Simulation summary

We ran r²SCAN on Ce$_{2}$TaC$_{2}$ [Immm, No. 71] and found that its ΔE$_{f}$ is -0.36 eV per atom.
When WSi2N4 [P-6m2] is calculated with r²SCAN, the volumetric mass density is 6.62 g cm⁻³, the energy relative to the most stable decomposition products is -72 meV per atom and the cohesive energy per atom is 6.32 eV per atom.